Calculated properties

## rock salt zirconium monosulfide
r²SCAN results
net magnetic moment: 0.00 μB per atom